Computed values

- Hf₆GaSb₂ (hafnium gallium antimonide) [P-62m]: r2SCAN meta-GGA density of states within about 0.4 eV of the Fermi energy 0.349 states/eV per atom, polycrystalline shear modulus in the Voigt-Reuss-Hill approximation 66.15 GPa, VRH Young's modulus 169.3 GPa, elastic constant C11 225.8 GPa, elastic constant C12 90.82 GPa, elastic constant C13 90.47 GPa
- intermetallic Mg₃Pt₃In₂ [P6₃/mcm]: r2SCAN meta-GGA density of states within about 0.4 eV of the Fermi energy 0.339 states/eV per atom
- intermetallic Ti₂Sn [P6₃/mmc], point defect Pb(Ti) (11-fold site), on 1 of 24 sublattice sites: PET-MAD-S 1.6 (machine-learned potential) energy of substitution 2.8 eV
- CsLiMgS₂ (cesium lithium magnesium sulfide) [I-4m2], (100) facet, 8.3-Å-thick slab: HSEsol EA 1.8 eV
- Mg₂ZnSi (magnesium zinc silicide), (010) slab, thickness ≈ 8 Å, indices referred to the ordered cell, Cd substituted for the outermost Mg: HSE06 hybrid DFT calculated E_gap 0.0 eV
- ZrGe₂Si₃N₈ [Imm2], point defect Zr(Ge) (q = 0), supercell size: 28 atoms: RS-DDH calculated width of the largest electronic gap close to E_F 3.117 eV, calculated HOMO-LUMO energy gap ΔE_HL 3.117 eV
- La₃CrAlS₇ (lanthanum chromium aluminum sulfide) [P6₃]: PBEsol+DMFT largest local d moment surviving at long times in the paramagnet 3.846 μ_B, largest instantaneous d-shell magnetic moment 3.978 μ_B
- intermetallic BaAuSn (11-20) [P-6m2], 12.2-Å-thick slab: HSE06 hybrid DFT (remark: doubtful: it includes the strain energy of another functional's geometry) surface energy 0.7 J/m^2
- U₂O₄BrCl, free-standing 2D crystal: TASK largest atomic spin magnetic moment 1.151 μ_B
- InAl₂As₃ (indium aluminum arsenide) [Cmc2₁], (110) facet, 12.3-Å-thick slab: SCAN+rVV10 (remark: doubtful: it includes the strain energy of another functional's geometry) surface energy 0.8 J/m^2
- SiGe [P-6m2]: B3PW91 calculated width of the largest electronic gap close to E_F 1.336 eV, calculated HOMO-LUMO energy gap ΔE_HL 1.336 eV; vs experiment: Si0.5Ge0.5 (alloy, amorphous): optical gap 1.43 eV (film, hydrogenated a-Si,Ge:H, about 50 at.% Ge, magnetron sputtered, Tauc plot)
- LaPdBi2 [C2/m]: DFT (PBEsol) unit-cell parameter a 6.618 Å, lattice parameter b 6.619 Å, unit-cell parameter c 10.15 Å
- Ca₈ZnCd₃Si₄ (calcium zinc cadmium silicide) [Pm-3m]: DFT (PBEsol) calculated E_gap 0.0 eV
- NbRu₃Ge₂ (niobium ruthenium germanide) [P4/mmm], (101) facet, 11.4-Å-thick slab: r2SCAN meta-GGA average distance from each atom to its closest neighbor 2.535 Å, film thickness t from the outermost nuclear positions 10.61 Å, shortest nearest-neighbor distance 2.437 Å
- intermetallic CaRhBi [Pnma]: PBEsol+DMFT largest local d moment surviving at long times in the paramagnet 0.047 μ_B, largest instantaneous d-shell magnetic moment 1.069 μ_B, mass enhancement m*/m 1.081
- Cd₂Zn₂Se₃Te [C2], point defect Sb(Zn), on 1 of 8 sublattice sites: HSE06 hybrid DFT calculated width of the largest electronic gap close to E_F 1.331 eV, calculated HOMO-LUMO energy gap ΔE_HL 0.000 eV